First-principles data

Q: What does r²SCAN give for Pb$_4$CdTe$_5$ [#139]?
A: The calculated band gap is 0.49 eV.

Q: What does WC give for PdIn$_2$F$_5$ [#123]?
A: The calculated band gap is 0.00 eV.

Task: estimate the HISS+SOC result for Ni3PdInBi [P-6m2].
Answer: calculated band gap 0.00 eV

Q: What does rVV10 give for CaAuSb [#186] (+2.4% (10$\bar{1}$0) biaxial strain)?
A: The calculated band gap is 0.00 eV.